At the DFT-r2SCAN level, a Sc-on-Hf substitution (Sc_Hf) in a sheet of Hf1 S2 Te2 Zr1 (substituted fraction x = 1/6) shows a calculated gap between filled and empty levels of 0.000 eV.
According to DFT-HSE06, a (001) film of RuIr3Co (about 10 Å thick (on the ordered crystal's own axes), with Ni for the outermost Ir) has a calculated band gap of 0.00 eV.
At the DFT-r2SCAN level, a neutral missing Ca atom (v_Ca) in Ca2 N2 Rh1 [I4/mmm, No. 139] (relative to the pure elements, supercell of 25 atoms) shows a formation energy of 4.67 eV.
At the DFT-PBEsol level, a (010)-oriented Fe2 Ga1 Mn1 surface [Immm, No. 71] (t_film = 4.0 Å) shows a surface energy of 2.30 J/m2.
According to SevenNet-0 (machine-learned potential), a neutral Al-on-Ti antisite in Ti3Ir2NiAl3 [P-62m] (27-atom cell, from the pure elements) has a formation energy of 0.06 eV.
According to GW (G0W0 from r2SCAN), a P-on-As substitution (P_As) (site 3 of 5) in Al4 As5 In4 Sb3 [Cm, No. 8] (substituted fraction x = 1/10) has a calculated widest gap near the Fermi level of 0.895 eV and a calculated gap between filled and empty levels of 0.895 eV.
At the DFT-PBEsol level, Ca4Cu3NiSi8 [C2/m] shows a mean distance from Ni to its 6 nearest neighbours of 2.321 Å and a mean distance from Cu to its 6 nearest neighbours of 2.370 Å.
According to DFT-HSE06, the (010) surface of Y2Se3 [C2/c] (18.0 Å film) has a surface energy of 0.43 J/m2.
At the DFT-r2SCAN level, CsClF2 [R-3m] shows a lattice constant a of 5.015 Å and a lattice constant c of 16.32 Å.
At the TM level, a (101)-oriented Al2 Nb1 Ta2 surface [P4/mbm, No. 127] (t_film = 12.4 Å) (remark: doubtful: it includes the strain energy of another functional's geometry) shows a surface energy of 2.87 J/m2.
At the DFT-PBEsol level, Ag1 Ba1 Bi1 Sr1 [F-43m, No. 216] shows a volume of 33.2 Å³/atom.
At the r2SCAN+D3(BJ) level, a Te-on-Se substitution (Te_Se) (site 4 of 4) in Mo2 Ru1 Se4 [P-1, No. 2] (substituted fraction x = 1/16) shows a substitution energy of 0.69 eV.